Computed values

ωB97X-D3(BJ) gives gaseous GeH2(OMe)2⁺ (doublet, cation of: dimethoxygermane) a O-Ge-O angle of 102 degrees.